{"formula": "HgB₂C₈N₈", "sg": "P3̄m1", "xc": "rVV10", "average electron effective mass [m0]": 1.44}
{"formula": "BiCr₂AgCl₈", "sg": "I422", "xc": "r2SCAN", "remark": "not the ground state", "average electron effective mass [m0]": 1.41}
{"formula": "TiCa₆O₈", "sg": "Fm3̄m", "xc": "SCAN", "average electron effective mass [m0]": 1.53}
{"formula": "MgZn2In2Se6", "sg": "P1", "xc": "PBEsol", "average electron effective mass [m0]": 0.11}
{"formula": "GaY₂Sc₃N₆", "sg": "P3m1", "xc": "HISS", "average electron effective mass [m0]": 0.53}
{"formula": "Cu₂Mg₂Ca₃P₄", "sg": "P3̄m1", "xc": "optPBE-vdW", "average electron effective mass [m0]": 0.48}
{"formula": "Sr3CaAu2Sb2", "sg": "P-4m2", "xc": "LDA", "average electron effective mass [m0]": 0.12}
{"formula": "Mg₂SeBr₂", "sg": "P3̄m1", "xc": "rev-vdW-DF2", "average electron effective mass [m0]": 0.41}
{"formula": "ZnCd₂MgTe₄", "sg": "I4̄", "xc": "PBEsol", "average electron effective mass [m0]": 0.10}
{"formula": "SnBa₂OS₃", "sg": "Immm", "xc": "PBEsol", "average electron effective mass [m0]": 0.30}
{"formula": "CuCsCl₂", "sg": "P4/nmm", "xc": "LDA", "average electron effective mass [m0]": 0.52}
{"formula": "LiScO₂", "sg": "R3̄m", "xc": "LDA", "average electron effective mass [m0]": 0.56}